{"formula": "baddeleyite (zirconia)", "case": "N-for-O substitution, charge +2, spin 1/2, on the O site with 3 Zr at a mean 2.09 Å, about C1 symmetry", "xc": "PBEsol on HSE06 geometries", "spin population summed over all N atoms [electrons]": 0.70, "spin population summed over all O atoms [electrons]": 0.28, "spin population summed over all Zr atoms [electrons]": 0.02}
{"formula": "β-Si3N4", "sg": "P63/m", "case": "Ti on Si's site next to a vacancy of N, charge 0, spin 1/2, on the N site with 3 Si at a mean 1.73 Å, about Cs symmetry", "xc": "HSE06", "spin population summed over all N atoms [electrons]": 0.16, "spin population summed over all Si atoms [electrons]": 0.21, "spin population summed over all Ti atoms [electrons]": 0.63}
{"formula": "sinoite (disilicon dinitride oxide)", "case": "N on the O site, charge 0, spin 1/2, about Cs symmetry", "xc": "HSE06", "spin population summed over all N atoms [electrons]": 0.98, "spin population summed over all O atoms [electrons]": 0.01, "spin population summed over all Si atoms [electrons]": 0.01}
{"formula": "wurtzite ZnO", "sg": "P63mc", "case": "N on O's site next to a vacancy of O, charge 0, spin 1/2, about Cs symmetry", "xc": "r2SCAN on HSE06 geometries", "remark": "this charge is never the stable one", "spin population summed over all N atoms [electrons]": 0.08, "spin population summed over all O atoms [electrons]": 0.33, "spin population summed over all Zn atoms [electrons]": 0.59}
{"formula": "tetragonal rutile tin dioxide", "case": "N-for-O substitution, charge 0, spin 1/2, about C2v symmetry", "xc": "DD-PBE0 on HSE06 geometries", "spin population summed over all N atoms [electrons]": 0.94, "spin population summed over all O atoms [electrons]": 0.08, "spin population summed over all Sn atoms [electrons]": -0.02}
{"formula": "anatase (titanium dioxide)", "case": "N-for-O substitution, charge +2, spin 1/2, about Cs symmetry", "xc": "HSE06", "remark": "this charge is never the stable one", "spin population summed over all N atoms [electrons]": 0.72, "spin population summed over all O atoms [electrons]": 0.32, "spin population summed over all Ti atoms [electrons]": -0.03}
{"formula": "alpha-quartz SiO2", "sg": "P3221", "case": "N on O's site next to Sn on Si's site, charge 0, spin 1/2, about C1 symmetry", "xc": "r2SCAN on HSE06 geometries", "spin population summed over all N atoms [electrons]": 0.90, "spin population summed over all O atoms [electrons]": 0.09, "spin population summed over all Si atoms [electrons]": 0.00, "spin population summed over all Sn atoms [electrons]": 0.00}